gaseous CaI⁺, singlet, cation of: calcium monoiodide by ωB97X-D3(BJ) => internuclear separation R(Ca–I) 2.632 Å